Simulation summary

## RuFeNiAl (space group F-43m)
LDA results
density of states N(E) averaged over approximately E_F ± 0.2 eV: 0.951 states/eV per atom
average electron speed at the Fermi level: 2.177 10⁵ m/s
DOS spin polarization near E_F: -58.91 %
maximum spin magnetic moment on a single atom: 2.815 Bohr magnetons

## NbGeSiO6 (space group P2)
r2SCAN+rVV10 results
density of states N(E) averaged over approximately E_F ± 0.2 eV: 0.240 states/eV per atom

## TaMoC2 (space group P4/mmm)
PBE results
density of states N(E) averaged over approximately E_F ± 0.2 eV: 0.472 states/eV per atom
average electron speed at the Fermi level: 6.731 10⁵ m/s

## PtCuAl4 (space group Cmmm), at a pressure of 12 GPa
r2SCAN results
density of states N(E) averaged over approximately E_F ± 0.2 eV: 0.303 states/eV per atom

## TaWSe4 (space group P-6m2), +4.5% (0001) biaxial strain, out-of-plane dimension fixed
rev-vdW-DF2 results
density of states N(E) averaged over approximately E_F ± 0.2 eV: 0.458 states/eV per atom
strain energy: 52.88 meV atom⁻¹
mean in-plane stress σ_∥ (positive = tensile): 8.199 GPa

## TaRu3 (space group Pm-3m), [110] axis strained uniaxially by +1.5%
PBEsol results
density of states N(E) averaged over approximately E_F ± 0.2 eV: 1.111 states/eV per atom
average electron speed at the Fermi level: 4.807 10⁵ m/s

## Nb3W2Mo (space group P3m1), [11-20] axis strained uniaxially by +1.6%
optB88-vdW results
density of states N(E) averaged over approximately E_F ± 0.2 eV: 0.621 states/eV per atom
strain energy: 2.557 meV atom⁻¹
longitudinal stress in uniaxial tension (+) or compression (−): 2.921 GPa

## Mn3Ni3Sn2 (space group Amm2), biaxially strained by -1.2% in the (001) plane
PBEsol results
density of states N(E) averaged over approximately E_F ± 0.2 eV: 0.849 states/eV per atom
DOS spin polarization near E_F: -5.80 %
maximum spin magnetic moment on a single atom: 2.242 Bohr magnetons
strain energy: 2.760 meV atom⁻¹
mean in-plane stress σ_∥ (positive = tensile): -3.110 GPa

## PbSi2 (space group P3m1)
PBEsol results
density of states N(E) averaged over approximately E_F ± 0.2 eV: 0.106 states/eV per atom

## TiMoN2 (space group Pmm2)
WC results
remark: doubtful
density of states N(E) averaged over approximately E_F ± 0.2 eV: 0.083 states/eV per atom

## Ti3LaB (space group Pm-3m)
r2SCAN results
remark: doubtful
density of states N(E) averaged over approximately E_F ± 0.2 eV: 1.177 states/eV per atom

## In2HN (space group R3m), constrained to the Li2HN lattice
PBE results
density of states N(E) averaged over approximately E_F ± 0.2 eV: 0.205 states/eV per atom
average electron speed at the Fermi level: 3.788 10⁵ m/s

## W2ZrSi2 (space group I4/mmm)
PBEsol results
density of states N(E) averaged over approximately E_F ± 0.2 eV: 0.786 states/eV per atom

## NbRh (space group Pmma)
PBE results
density of states N(E) averaged over approximately E_F ± 0.2 eV: 1.027 states/eV per atom
average electron speed at the Fermi level: 3.988 10⁵ m/s

## titanium disulphide (space group P-3m1)
PBE+D2 results
density of states N(E) averaged over approximately E_F ± 0.2 eV: 0.138 states/eV per atom

## Ta3NbCN3 (space group Cm)
r2SCAN results
density of states N(E) averaged over approximately E_F ± 0.2 eV: 0.270 states/eV per atom